crystal  symmetry  system  method  computed band gap [eV]
Au4 Hf1 Sc5  P4/mmm  -  MGGAC  0.0
Se7 Sr3 V2  I4/mmm  at 4.5 GPa  BEEF-vdW  0.0
MgLa2  I4/mmm  -  HSE06  0.0
F4 H2 Zn1  C2/m  -  PBEsol+D3  4.4